HSE06 gives Cu2HfNd3O28PS3Te4 [P1] (remark: 4f moments left out; the magnetic order is undecided) a largest atomic magnetic moment of 0.78 μ_B, a μ0M of 0.00 T and a ferromagnetic stabilization energy relative to the lowest competing magnetic order of 0.0 meV per magnetic atom. r2SCAN+rVV10 gives Ni26Bi15S16 (nickel bismuth sulfide) [P1] a formation energy from the elements of -0.3 eV per atom. PBEsol gives CaScS2 [R-3m] a bulk modulus K of 84 GPa. r²SCAN gives the (10-10) surface of Lu2HfCO2 [P63/mmc] a specific surface energy of 1.5 J/m^2. r²SCAN predicts that NiPd2 intermetallic [I4/mmm] has a largest atomic magnetic moment of 1.08 μ_B, a μ0M of 0.46 T, an absolute spin polarisation at the Fermi level of 73 % and a ferromagnetic stabilization energy relative to the lowest competing magnetic order of 27 meV per magnetic atom. HSE06 predicts that Zn4ReN5 (zinc rhenium nitride) [I-4] has a volume of 12 Å³/atom. r²SCAN predicts that Ti16N21 (titanium nitride) [C2/m] has a bulk modulus K of 226 GPa. r²SCAN predicts that Zn2As2O7 [C2/c] has a mean linear thermal expansion coefficient at 300 K within the full quasi-harmonic approximation (r2SCAN) of 5.8 ppm/K and a percentage of the positive CTE contribution offset by negative-Grüneisen modes at 300 K (r2SCAN) of 8 %.